Computed values

[PET-MAD (a learned potential)] Σ13(134) grain boundary in Cu with S in hole 1 and O in hole 2 and O for its roomy atom: ΔE_seg per defect = -0.951 eV, E_GB = -0.49 J m⁻², GB excess volume = 1.27 Å
[PET-MAD (a learned potential)] Ru grain boundary on (11-23) with its loosely packed Ru atom replaced by S: ΔE_seg per defect = -1.83 eV, E_GB = 0.561 J m⁻², GB excess volume = 0.620 Å
[DFT-r2SCAN] Σ9(114) grain boundary in Mo with substitutional S at the loose site: ΔE_seg per defect = -1.64 eV, E_GB = 0.866 J m⁻², GB excess volume = 1.33 Å, specific resistance = 0.9582 fΩ m²
[PET-MAD (a learned potential)] Ga jump along the O-Si⁴⁺-O unit at site 15, with Si-O-Si angles of 134° and 164°, in model A of the Si(110)/SiO2 interface strained by -1.2%: formation energy referenced to the atom in crystalline Si = 3.44 eV, E_final − E_initial for the jump = 0.680 eV
[PET-MAD (a learned potential)] Si²⁺–N_O–Ge_Si jump of B across site 27 (Ge on the Si⁴⁺ site, ∠Si–O–Si = 157°) in model B of the Si(001)/SiO2 interface at a strain of +7.5%: E_final − E_initial for the jump = -0.0818 eV, hopping barrier = 1.52 eV
[PET-MAD (a learned potential)] O_ads on Re(0001) covered with one monolayer of Ru and then dosed with 1000 L of O2 at 350 K: differential E_ads(O) at final coverage = -1.97 eV, mean adsorption energy of oxygen = -3.02 eV
[kinetic Monte Carlo on PET-MAD (a learned potential)] oxygen adsorbed on W(110) after dosing 30 L O2 at 200 K: θ_O = 0.81 ML
[PET-MAD (a learned potential, unrelaxed)] phosphorus impurity occupying silicon site 4 in plane 2, surrounded by 4 Si, at an amorphous Pt0.50Si0.50 contact on silicon (sample 2): impurity segregation energy from the bulk = -0.394 eV
[HSE06 + spin-orbit coupling] phosphorus impurity occupying silicon site 1 in plane 4, surrounded by 4 Si, at an amorphous Co0.50Si0.50 contact on silicon (sample 3): impurity segregation energy from the bulk = -0.878 eV, change in electron barrier height (ΔΦ_B,n) = -0.981 eV
[PET-MAD (a learned potential)] Σ27(115) Rh GB with B_i in cavity 1: ΔE_seg per defect = -1.16 eV, E_GB = 0.269 J m⁻², GB excess volume = 0.497 Å
[r²SCAN (our DFT code, on VASP's structure)] In-doped a-Co0.50Si0.50/Si contact sample 1 (dopant on Si site 2, layer 1, coordination: 3 Co + 4 Si): impurity segregation energy from the bulk = -0.734 eV, change in electron barrier height (ΔΦ_B,n) = -0.0146 eV
[r²SCAN (VASP, relaxed)] carbon impurity occupying silicon site 1 in plane 3, surrounded by 4 Si, at an amorphous Zr0.50Si0.50 contact on silicon (sample 3): impurity segregation energy from the bulk = -0.134 eV, change in electron barrier height (ΔΦ_B,n) = 0.0588 eV, ΔV (doped − undoped) = -11.6 Å³
[PET-MAD (a learned potential)] oxygen adsorbed on V(110) after dosing 300 L O2 at 600 K: differential E_ads(O) at final coverage = -3.83 eV, mean adsorption energy of oxygen = -5.49 eV
[PET-MAD (a learned potential)] N diffusion along Si⁴⁺–O–Si⁴⁺ in a-SiO2 (model A, crossing 1, ∠Si–O–Si = 119°): formation energy referenced to the atom in crystalline Si = 3.52 eV, E_final − E_initial for the jump = 0.0618 eV
[PET-MAD (a learned potential)] Σ5 twist (100) grain boundary in Cu with C in hole 1 and S for its roomy atom: ΔE_seg per defect = -0.864 eV, E_GB = -0.0469 J m⁻², GB excess volume = 0.779 Å
[LDA (SIESTA, unrelaxed, minimal basis)] a (21-30) grain boundary in Ru with C in hole 2: specific resistance = 0.4432 fΩ m²
[PET-MAD (a learned potential, unrelaxed)] a-Ti0.50(Si,Ge)0.50/Si0.5Ge0.5 (contact sample 4, dopant: Sb on Ge, plane 4, site 3, NN: 1 Ge, 3 Si): impurity segregation energy from the bulk = 0.0463 eV
[BEEF-vdW (VASP)] oxygen on Co(0001): O chemisorption energy at 1/4 ML = -2.58 eV, work function shift at 1/4 ML coverage = 0.69 eV
[PET-MAD (a learned potential)] Al migration along Ge–O–Si⁴⁺ (Ge replacing Si³⁺) at the Si(111)/SiO2 interface under -1.0% strain (model A, across bridge 40, Si–O–Si angle 159°): E_final − E_initial for the jump = 1.68 eV, hopping barrier = 2.08 eV
[HSE06 (CP2K, on relaxed structures)] C hopping along Si³⁺-Ge(for Si³⁺)-O in amorphous SiO2 with an oxygen vacancy (entry 6: Si-Si 2.32 Å, Si-O-Si 155°) at -1.0% strain: E_final − E_initial for the jump = 0.397 eV, hopping barrier = 1.33 eV
[PET-MAD (a learned potential)] S migration along the Si⁰-Si¹⁺-SiH2 path with SiH2 replacing O at the Si(111)/SiO2 interface (model E, entry 20, Si-Si bond length 2.30 Å, Si-O-Si bond angle 127°): E_final − E_initial for the jump = -0.649 eV, hopping barrier = 1.49 eV
[PET-MAD (a learned potential)] a Σ13(510) grain boundary in Cu with S for its tight atom: ΔE_seg per defect = -0.703 eV, GB excess volume = 0.652 Å
[kinetic Monte Carlo on the mean of r²SCAN and BEEF-vdW] O_ads on Pt(111) covered with one monolayer of Rh and then dosed with 300 L of O2 at 600 K: θ_O = 0.74 ML
[PET-MAD (a learned potential)] oxygen on a monolayer of Ti on Os on Pd(111) at +4% strain: O chemisorption energy at 1/4 ML = -7.01 eV, O adsorption energy (θ = 1/4 → 1/2 ML) = -6.65 eV, adsorption energy of oxygen on increasing the coverage from 1/2 to 1 ML = -6.10 eV, ν_⊥(O) at 1/4 ML = 509 cm-1
[LDA (SIESTA, on a learned potential's structure, single-ζ)] Σ17(410) Ir GB with Cl_i at site 1: specific resistance = 0.6757 fΩ m²
[PET-MAD (a learned potential)] Pt hopping along Si⁴⁺-O-Si⁴⁺ in amorphous SiO2, model A (across 6: Si-O-Si 126°) at -4.0% strain: E_final − E_initial for the jump = -0.742 eV, hopping barrier = 0.873 eV
[BEEF-vdW (Quantum ESPRESSO)] O2 on a monolayer of Os on Tc(0001) at -4.8% strain, with oxygen at 3/4 ML: O2 dissociation barrier height = 1.1 eV, dissociative adsorption energy of O2 = -1.74 eV
[HSE06 + spin-orbit coupling] Ga-for-Si substitution in layer 2 of wide a-Ti0.50Si0.50/Si interface sample 3 (site 6, NN: 2 Ti + 4 Si): impurity segregation energy from the bulk = -1.33 eV, change in electron barrier height (ΔΦ_B,n) = 0.0694 eV
[PET-MAD (a learned potential)] a Σ9(221) grain boundary in Cu with C in hole 1 and C for its roomy atom, in a 2-fold cell: ΔE_seg per defect = -0.948 eV, E_GB = 0.0832 J m⁻², GB excess volume = 0.546 Å
[DFT-HSE06] As diffusion via the O–Si⁴⁺–S_O path at the Si(110)/SiO2 interface (ε = -5.0%, model E, site 20, ∠Si–O–Si = 148°, 132°): formation energy referenced to the atom in crystalline Si = 4.53 eV, E_final − E_initial for the jump = -1.07 eV
[the mean of r²SCAN and BEEF-vdW] +1.6%-strained Rh(1 ML)/Os(0001) surface with adsorbed oxygen: O chemisorption energy at 1/4 ML = -1.86 eV, O adsorption energy (θ = 1/4 → 1/2 ML) = -1.38 eV, adsorption energy of oxygen on increasing the coverage from 1/2 to 1 ML = -1.02 eV, work function shift at 1/4 ML coverage = 0.92 eV, ν_⊥(O) at 1/4 ML = 498 cm-1, ΔE for exchanging the top two layers in the presence of oxygen = 0.13 eV/atom
[PET-MAD (a learned potential)] Ge jump along Si⁰–Si³⁺–O at Si(110)/SiO2 (model H, entry 38, d_Si–Si = 2.33 Å, θ_Si–O–Si = 137°): formation energy referenced to the atom in crystalline Si = 2.84 eV, E_final − E_initial for the jump = 1.49 eV